mBEEF run on orthorhombic Hg₃ZnS₂Se₂ (Cmm2) finished: average volume per atom = 26.2 Å³/atom
r2SCAN run on tetragonal HfWO₄ (P4/nmm), +1% biaxial strain parallel to (001) finished: average volume per atom = 10.4 Å³/atom